{"formula": "clean Rh(111)", "case": "surface Rh atom (bonded to 9 Rh, and to Ge of the adsorbate; level with the adsorbate-free surface's top heavy atom) beside reacted GeCl4 (split into Ge (on Rh) and 4 × Cl (on Rh)), adsorbed at an areal density of 1.01/nm²", "xc": "r2SCAN ΔSCF on r2SCAN+rVV10 geometries", "remark": "its lab check passed, but had no case like this; other products may be lower", "Rh 3d5/2 binding energy (referenced to the Fermi level, calibrated to one measured line) [eV]": 306.87, "Rh 3d5/2 BE shift from the substrate signal [eV]": -0.34, "Rh 3d5/2 XPS shift due to initial-state effects, measured from the substrate's own peak [eV]": -0.53, "core-hole screening contribution to the Rh 3d5/2 BE shift relative to the substrate signal [eV]": 0.19}